We ran LDA on the YGe(001) surface (I4<sub>1</sub>/amd) (10.6 Å film) and found that its DOS within ~0.2 eV of E<sub>F</sub> is 0.759 states/eV per atom. We ran PBEsol on the Zn<sub>5</sub>AgSc<sub>4</sub>(110) surface (P4/mmm) (6.9 Å film) and found that its DOS within ~0.2 eV of E<sub>F</sub> is 0.914 states/eV per atom. We ran HSE06 on a (100) film of Co2PtNi3Al6 (about 12 Å thick ({102} on the underlying tetragonal axes), with Cu for the outermost Co) and found that its DOS within ~0.2 eV of E<sub>F</sub> is 0.257 states/eV per atom, its near-E<sub>F</sub> spin polarization is 12.51 % and its largest atomic spin magnetic moment is 1.360 μ_B. We ran r²SCAN on the RuHf<sub>2</sub>Si<sub>2</sub>(100) surface (P4/mbm) (18.8 Å film) and found that its DOS within ~0.2 eV of E<sub>F</sub> is 0.456 states/eV per atom.